Simulation summary

Q: What does rSCAN give for Ba1 Fe1 La2 O6 [R-3] (constrained to the BaSc2FeO6 lattice)?
A: The largest spin moment on one atom is 1.817 μB.

Q: What does DFT-r2SCAN give for Cr1 P1 Ru1 [Pnma] (biaxial ε∥ = +2.4%, (001) plane)?
A: The largest spin moment on one atom is 3.375 μB, the energy relative to the unstrained cell is 14.87 meV/atom and the mean in-plane stress, positive in tension is 7.268 GPa.

Q: What does HISS give for MoBr4 [C2/m] (+1.6% uniaxial strain along [001], other dimensions held)?
A: The largest spin moment on one atom is 0.943 μB.

Q: What does DFT-r2SCAN give for Cs2 F12 Fe3 Sn1 [R-3m]?
A: The largest spin moment on one atom is 3.710 μB.

Q: What does HISS give for S12 Se4 Ta1 V1 W6 [Imm2]?
A: The largest spin moment on one atom is 1.806 μB.

Task: estimate the DFT-PBEsol result for InCoGaF6 [C2] (remark: doubtful: two programs disagree under PBEsol).
Answer: largest spin moment on one atom 2.610 μB

Q: What does mBEEF give for I6 Nb1 V1 [P-31m]?
A: The largest spin moment on one atom is 2.525 μB.

Task: estimate the TPSS result for F6 In1 Ni1 Tl1 [P312].
Answer: largest spin moment on one atom 1.704 μB

Q: What does r2SCAN+rVV10 give for Ag2 Cu1 Fe1 O8 P2 [P-4] (+3% uniaxial deformation along [001])?
A: The largest spin moment on one atom is 3.629 μB.

Q: What does DFT (LDA) give for F6 Ni1 Ta1 [C2/m]?
A: The largest spin moment on one atom is 1.006 μB.

Q: What does WC give for F6 Fe1 Ga1 In1 [C2] (up-up-down-down antiferromagnetic order)?
A: The largest spin moment on one atom is 3.634 μB and the energy relative to the parallel start is 0.589 meV per Fe atom.

In experiments on unstrained CsVCl3 (CsNiCl3 type, P63/mmc), the ordered moment is 1.9 μB (single crystal, for V, extrapolated to 0 K).
Task: estimate the PBEsol+U result for CsVCl3 [P63/mmc] (+1% biaxial strain in the (0001) plane) (remark: doubtful: the run may have ended in a false, metastable or unconverged electronic or spin state).
Answer: largest spin moment on one atom 2.044 μB

Task: estimate the DFT (LDA) result for VO2(R) (parallel spins).
Answer: largest spin moment on one atom 0.718 μB

Q: What does DFT-PBEsol give for Cr1 Mg5 Ni2 O8 [P4/mmm] (remark: doubtful: two programs disagree under PBEsol)?
A: The largest spin moment on one atom is 2.804 μB.

Q: What does PBEsol+SOC give for Co1 Nb2 O6 [C2/m]?
A: The largest spin moment on one atom is 2.605 μB and the largest orbital moment on one atom, in size is 0.230 μB.

Task: estimate the WC result for Br2 Cu1 Fe1 I2 [P1].
Answer: largest spin moment on one atom 3.434 μB

Q: What does DFT-r2SCAN give for Br1 Co1 O6 Rb1 [P312]?
A: The largest spin moment on one atom is 0.626 μB.

Q: What does DFT-PBEsol give for Cl6 K1 Na1 U1 [Cm]?
A: The largest spin moment on one atom is 2.046 μB.

Q: What does DFT-HSE06 give for Fe2 Ni1 Se4 [C2/m] (biaxial ε∥ = -2.25%, (001) plane)?
A: The largest spin moment on one atom is 3.231 μB.

Q: What does r2SCAN+rVV10 give for F6 In1 Sb1 V1 [P3] (parallel spins)?
A: The largest spin moment on one atom is 2.659 μB.

Task: estimate the r2SCAN0 result for F2 H2 O1 V2 [C2/c] (shear strain of +3.6% between the [010] and [001] directions).
Answer: largest spin moment on one atom 1.968 μB

Q: What does HSE06+D3(BJ) give for F6 Mn1 [R-3]?
A: The largest spin moment on one atom is 1.154 μB.

Task: estimate the DFT-HSE06 result for Ag1 F4 Ni1 [P21/c] (parallel spins).
Answer: largest spin moment on one atom 1.646 μB

Q: What does DFT-PBEsol give for Ga1 Mn1 N1 O1 [Pca21] (remark: not the ground state)?
A: The largest spin moment on one atom is 4.338 μB and the median energy of the optical transitions is 5.497 eV.